Formula & Symmetry & System & Method & Remark & Result \\
\hline
triclinic ZnGa2SeSTe2 & #1 & -3% biaxial strain parallel to (100) & LDA & - & average volume per atom 24 Å³ per atom \\
Co$_2$AlSi & Immm & - & TM & - & magnetic moment 0.3 μB per atom \\
kotulskite (PdTe) & P6$_3$/mmc & -0.5% biaxial strain in the (0001) plane & r2SCAN & without LO-TO splitting & highest optical phonon frequency at Γ 163 cm^-1 \\
K$_2$CoF$_2$Br$_2$ & C2/m & - & BEEF-vdW & - & maximum local spin moment 2.586 μ_B \\
YCrF$_6$ & R$\bar{3}$ & on the lattice of BiCrF6 & r2SCAN & - & maximum local spin moment 2.553 μ_B \\
Si$_2$Ge$_3$C & Imm2 & +1% biaxial strain in the (001) plane, other dimensions held & r2SCAN & - & mean nearest-neighbour distance 2.154 Å; d$_{min}$(Ge–first shell) 2.011 Å; first-shell Ge bond distance (max.) 2.412 Å \\
CuSn & P2/m & - & PET-MAD-S 1.6 (machine-learned potential) & doubtful: it relaxed to a cell whose proportions differ from the given one's by over 8% & ΔH$_f$ 0.2 eV atom⁻¹ \\
MgCN$_2$ & R$\bar{3}$m & - & r2SCAN & - & structural energy difference relative to the P63/mmc form -0.76 meV/atom \\